SnSi$_{2}$C$_{3}$ [No. 156], -3% (0001) biaxial strain | DFT (PBE) | lattice strain Δd/d$_{0}$ of the (0001) planes: 0.718 %
Pb4Sn3S5Se2 [R3m], -1% biaxial strain in the (0001) plane | DFT (PBE) | lattice strain Δd/d$_{0}$ of the (0001) planes: 0.993 %